[LAK on r2SCAN geometries] amorphous InGaZnO4 of low density (4.75 g/cm³), O atom (bonded to 1 In, 1 Ga and 1 Zn; 2.51 Å from the defect) at interstitial H (charge +1; as a hydroxyl; nearest metals Ga at 2.6 Å, In at 2.8 Å, Ga at 2.9 Å, Zn at 3.0 Å and Zn at 3.4 Å) (remark: such values missed their lab check; a learned potential made the glass): quadrupole coupling C_Q of ¹⁷O = 3.51 MHz